At the PBEsol level, face-centered cubic thallium shows a density of 11.97 g/cm³, an average distance from each atom to its closest neighbor of 3.423 Å, an a of 4.841 Å and a shortest distance between thallium and a neighbouring atom of 3.423 Å. In experiments on Tl (hcp, P63/mmc), the density is 11.85 g/cm³ (298 K).

According to PBEsol, orthorhombic ZrSnS₄ [No. 65] has a density of 4.116 g/cm³, an average distance from each atom to its closest neighbor of 2.507 Å, an a of 8.507 Å, a lattice parameter b of 8.625 Å, a cell length c of 3.719 Å and a Zr-site bond length averaged over the 6 nearest neighbours of 2.529 Å.

At the PBE level, cubic TiNbCo₄ [No. 216] (ε_biax = +1.5% in the (001) plane) shows a density of 8.222 g/cm³, an average distance from each atom to its closest neighbor of 2.486 Å, a minimum first-shell distance around Nb of 2.754 Å, a longest Nb–neighbour distance in the first coordination sphere of 2.913 Å and a perpendicular strain ε⊥ along the (001) normal of -1.290 %.

At the PBE level, K8SeO3 [Pm-3m] shows a density of 2.279 g/cm³, an average distance from each atom to its closest neighbor of 2.930 Å, an a of 6.843 Å and an O-site bond length averaged over the 8 nearest neighbours of 2.912 Å.

At the PBEsol level, monoclinic Sr₂SeSO₂ [No. 6] (remark: doubtful: the cells may differ in a second way, such as a distortion that only some of them made, so their differences needn't come from the stated change) shows a density of 4.240 g/cm³ and an average distance from each atom to its closest neighbor of 2.025 Å.

At the PBE level, Au2BiSbTe4 [Cc] shows a density of 8.201 g/cm³, an average distance from each atom to its closest neighbor of 2.789 Å, an a of 14.67 Å, a lattice parameter b of 4.690 Å, a cell length c of 14.68 Å and a conventional unit-cell parameter β of 97.83 °.

At the PBE level, monoclinic TiVO₄ [No. 14] shows a density of 4.372 g/cm³ and an average distance from each atom to its closest neighbor of 1.922 Å.

According to PBEsol, tetragonal Pd₂LiBi [No. 123] (P4/mmm site ordering, fraction of unlike pairs = 67%) has a density of 10.63 g/cm³ and an average distance from each atom to its closest neighbor of 2.833 Å.